Computed values

Compound & Space group & Method & Formation energy from the elements [eV/atom] \\
\hline
monoclinic Bi4Sb2Se4Te5 & Cm, #8 & DFT-LDA & -0.21 \\